Computed values

At the HSE level, ThVO4 (space group I4_1/amd) shows a magnetic moment per atom of 0.00 Bohr magnetons per atom.